In-Ga-Zn oxide (amorphous, 10:1:1 metal atomic ratio), O atom (bonded to 4 In; 2.26 Å from the defect) at an O vacancy holding two H (charge +2; as one H on metal and a hydroxyl; the missing O was bonded to 4 In; nearest metals In at 2.1 Å, In at 2.2 Å, In at 2.3 Å, In at 2.3 Å and In at 3.4 Å)
functional: LAK on r2SCAN geometries
remark: such values missed their lab check; a learned potential made the glass
¹⁷O quadrupole coupling constant (C_Q): 2.62 MHz

amorphous InGaZnO4 generated with a cooling rate of 3 K/ps, Ga atom (neighbours O at 1.81, 1.82 and 1.92 Å; H at 1.66 Å; nearest metal Zn at 3.05 Å; 1.66 Å from the defect) at an O vacancy holding two H (charge 0; as two H on metals; the missing O was bonded to 2 In and 1 Ga; nearest metals Ga at 1.9 Å, In at 2.0 Å, In at 2.5 Å, Zn at 3.1 Å and Ga at 3.4 Å)
functional: r2SCAN
remark: not checked against measurements; a learned potential made the glass; with the core hole its sign may differ
initial-state Ga 1s core-level binding energy shift relative to the Ga average in the defect-free film: 0.42 eV
Ga 1s binding energy shift in the initial-state approximation, relative to the same atom without the defect: 0.46 eV

zinc-blende SiGe [F-43m], Pd migration by the interstitial mechanism, an ordered alloy, path: the lowest for long-range travel, charge 0
functional: r2SCAN
remark: not checked against measurements
lowest principal component of the activation elastic dipole tensor, transition state minus the orientation average of the ground state (positive if the crystal expands): -1.9 eV
intermediate principal value of the saddle-point elastic dipole tensor relative to the orientation-averaged ground state (positive = expansive): -0.1 eV
ΔP_max, largest principal elastic dipole of the transition state after subtracting the orientation-averaged ground-state dipole (positive for dilatation of the crystal): 1.1 eV

the aqueous cleavage of the Ge-O bond of Ge(OH)3-OGeH3 (a cluster model of GeO2) by HCl, 3 further explicit waters, etchant at 1 mol/L, its parts already together, associative path
functional: r2SCAN-D4/SMD//B3LYP-D4
remark: this method missed its lab check
ΔG‡(25 °C, largest rise from reactants or any earlier minimum): 31.5 kJ mol⁻¹
log10 of the Eyring rate constant per bond (s⁻¹) at 25 °C and 1 M preassociated etchant: 7.3

HF2⁻-induced Ge–Ge cleavage of GeH2(GeH3)-GeH3 in water (cluster model for Ge), direct mechanism with no adduct intermediate, 3 additional explicit waters, etchant concentration 1 mol/L
functional: r2SCAN-D4/SMD//B3LYP-D4
remark: this method missed its lab check
ΔG of the reactant complex vs. separated reactants (25 °C): 28.5 kJ mol⁻¹
Gibbs energy of the transition state relative to the separated reactants (Ge-F forms, Ge-Ge breaks and H transfer, 25 °C): 145.4 kJ/mol
product-complex free energy at 25 °C, referenced to the free reactants: 42.2 kJ mol⁻¹

3C-SiC [F-43m], Zn on C's site, charge +1, 3 unpaired electrons, no free-carrier scattering
functional: r2SCAN + T-matrix and Boltzmann transport
remark: this method missed its lab check on dopants that give free carriers; the defect's scattering is probably a little low; leaves out scattering by the defect's spin or reorientation; may not be converged in the phonon mesh
defect density required to reduce the lattice thermal conductivity by 10% at 300 K: 2.3e+18 per cm³
defect density required to reduce the lattice thermal conductivity by 50% at 300 K: 6e+19 per cm³

pseudomorphic V on Cu(100)
functional: rev-vdW-DF2
remark: the same calculation in r2SCAN+rVV10 missed its lab check on wetting; the program warned about an electronic state
Eb(1 ML) = (E_slab + N E_atom − EML/slab)/N: 4.78 eV

intermediate in the gas-phase ligand metathesis BCl3 + BH3 → BHCl2 + BH2Cl, singlet state, after bond formation but before bond cleavage
functional: ωB97X-D3(BJ)
interatomic distance R(B-Cl) for the bond cleaved during the reaction: 1.92 Å
B-Cl Mayer bond order (bond broken by the reaction): 0.78
interatomic distance R(B-H) for the bond cleaved during the reaction: 1.32 Å
B-H Mayer bond order (bond broken by the reaction): 0.51
boron–hydrogen distance for the bond that the reaction forms: 1.33 Å
Mayer bond order (MBO) of the B–H bond created during the reaction: 0.46

gas-phase dissociative electron attachment e⁻ + RhCp(CO)(PMe3) → Rh(CO)(PMe3) + Cp⁻
functional: B2GP-PLYP-D3(BJ)//ωB97X-D3(BJ)
remark: not checked against measurements
thermochemical onset at 0 K: 2.25 eV

the aqueous cleavage of the Si-Ge bond of Si(GeH3)F2-GeH3 (a cluster model of SiGe) by HF2⁻, 3 further explicit waters, etchant at 1 mol/L, associative path
functional: LC-ωPBE-D3(BJ)/SMD//B3LYP-D4
remark: this method missed its lab check; the change with temperature is unreliable; B3LYP-D4 and ωB97M-V disagree, so the saddle may be misplaced; ωB97M-V's barriers for Ge and SiGe are far above those from measured etch rates
log10 of the pseudo-first-order Eyring rate constant per bond in s⁻¹ at 80 °C and 1 mol/L etchant: 1.7

monoclinic HfO2 [P21/c], S on O's site next to interstitial F, charge -1, on the O site with 3 Hf at 2.04 to 2.14 Å, atom: Hf with 6 O at 2.04 to 2.38 Å, 1 F at 2.14 Å and 1 S at 2.41 Å, 2.1 Å from the defect
functional: PBEsol ΔSCF on r2SCAN geometries
remark: such values missed their lab check, which had only other elements; the frozen core may make Hf's shifts 10 to 20% too large
binding-energy shift of the Hf 4f photoemission peak from its position in the defect-free material: -0.50 eV

magnesium monoxide (MgO) [Fm-3m], (Vac_{O} + Li_{Mg}) complex, charge-state-specific ground-state geometry
functional: DD-r2SCAN
remark: not checked against measurements
algebraically smallest eigenvalue of Pij, the elastic dipole tensor, in the -1 charge state with EF at the valence-band edge (positive if the crystal expands): 2.5 eV
middle principal elastic dipole moment at charge -1, Fermi level at VBM (sign convention: positive expands the crystal): 2.7 eV
highest principal component of the elastic dipole tensor, P_max (charge state -1, Fermi level at the valence band maximum, positive for expansion of the host): 2.7 eV

gas-phase dissociative ionization e⁻ + Ir(acac)(CO)2 → Ir(CO)2⁺ + acac + 2 e⁻, acac: acetylacetonato
functional: ωB97M-V//ωB97X-D3(BJ)
remark: not checked against measurements; a ground state's spin is unsure
thermochemical onset at 0 K: 12.84 eV

dissociation of adsorbed WF6 into WF5* and F* on Si-terminated t-WSi2(112) (tetragonal)
functional: optB88-vdW//rev-vdW-DF2
remark: this method puts whole depositions too far uphill
surface reaction energy ΔE, each adsorbate in its own cell: -1.22 eV

BN [F-43m], Cu on B's site, charge -2
functional: HSE06 (partly with r2SCAN force constants) + T-matrix
remark: not checked against measurements; the defect's scattering is probably a little low; a weak resonance can come from the cell's size; from a small supercell, whose images affect the defect strongly
phonon-scattering resonance frequency f_res: 6.4 THz

bare Co(0001), WF6 adsorbed, 0.84 nm² cell
functional: RPBE//r2SCAN+rVV10
remark: not checked against measurements
molecular adsorption energy (negative if bound): 1.49 eV

amorphous SiO2 with 4.1×10¹⁴ OH/cm², H2 adsorbed on a full inhibitor layer of butylphosphonic acid (bound by BuPO3H2 + OH* → PC4H10O3* + H2O; 3.4 per nm²), 1.45 nm² supercell, gas pressure 10 Pa
functional: transition-state theory on optB88-vdW//r2SCAN+rVV10
remark: r2SCAN+rVV10 missed its lab check on layers' densities and losses; one patch of a glass that a learned potential made; the slab has a lower form
log10 of the equilibrium fractional coverage of the molecular (non-dissociated) precursor state at 250 °C, ignoring its reactions: -7.2

I4/mmm Pt2Si(112) roughened by 0.5 monolayer of its own atoms on random lattice sites, arithmetic mean, n = 2 samples, simulation cell 137 Å² in area
functional: r2SCAN + Boltzmann transport
remark: this method missed its lab check on pure metals
degree of diffuse electron scattering, 1 - p (0 when purely specular): 0.888
surface-scattering contribution to the resistivity–thickness product per surface, thick-film limit, averaged over current directions: 26.62 μΩ cm nm
thickness-normalized surface resistivity contribution, Δρ·t per surface, thick film, [11-1] current direction: 23.85 μΩ cm nm
thickness-normalized surface resistivity contribution, Δρ·t per surface, thick film, [1-10] current direction: 29.33 μΩ cm nm

scandium trialuminide (Al3Sc) [Pm-3m], Cu_Al at the (111) APB, with a 1/2[1-10] translation across the fault, measured from the value at its bulk site
functional: r2SCAN (VASP)
remark: not checked against measurements
E_site at d = 1.1 Å from the fault center (neighbors: 8 Al, 4 Sc): 0.260 eV
E_site at d = 1.1 Å from the fault center (neighbors: 9 Al, 3 Sc): 0.135 eV
E_site at d = 3.5 Å from the fault center (neighbors: 4 Sc, 8 Al): 0.187 eV
E_site at d = 10.6 Å from the fault center (neighbors: 4 Sc, 8 Al): -0.001 eV

gaseous TiBr4⁻, doublet, anion of: titanium tetrabromide
functional: ωB97X-D3(BJ)
Hirshfeld partial charge on titanium: 0.19 e
Hirshfeld charge q(Br) per atom: -0.30 e
Hirshfeld spin on Ti: 0.90
Hirshfeld spin on each Br: 0.02

SiH(CH3)3 adsorbed on Mo(110)
functional: RPBE//rev-vdW-DF2
remark: the same calculation in rev-vdW-DF2 missed its lab check; some starts fell apart, so it may be short-lived
adsorption energy, with more negative values meaning stronger binding: 0.44 eV
formation energy referenced to gas-phase CH4, SiH4 and H2: 1.42 eV

cleavage of the Si–Ge bond by HF in water for the Si(GeH3)(OH)2-GeH3 cluster model of SiGe, 3 additional explicit H₂O, etchant at 1 mol L⁻¹, associative reaction path
functional: B3LYP-D4/C-PCM
remark: this method missed its lab check; ωB97M-V's barriers for Ge and SiGe are far above those from measured etch rates
Gibbs free energy increase at 25 °C between the two points that define the ωB97M-V barrier: 60.6 kJ mol⁻¹

Si3N4 [P63/m], β-Si3N4-type structure, in uniaxial strain normal to (11-20), lateral lattice held
functional: r2SCAN
in-plane normal stress σ_[0001] at σ_max (+ for tension): 8.86 GPa
tension-positive in-plane direct stress at right angles to [0001] at the highest stress reached: 18.7 GPa
smallest silicon–nitrogen separation at maximum stress between atoms that were neighbours at zero strain: 1.75 Å
largest separation of initially neighbouring silicon and nitrogen atoms at the highest stress reached: 2.04 Å

elemental silicon-I, (H_{i} + Vac_{Si}) complex, charge -1, spin 1, about C3v symmetry, nucleus: Si with 3 Si at 2.34 to 2.37 Å, with the most spin, mean of 3 alike
functional: HSE06
remark: the ground state is unsure; the isotropic part lacks core polarization
weakest principal silicon-29 hyperfine coupling: -208 MHz
²⁹Si principal hyperfine coupling constant (intermediate in magnitude): -209 MHz
largest-magnitude principal component of A(²⁹Si): -264 MHz